Q: What does r2SCAN+D4 give for NH4IO3 (space group R3m)?
A: The formation energy is -0.51 eV per atom.
As measured, NH4IO3 (Pna21) has a formation enthalpy of -385.8 kJ/mol (298 K).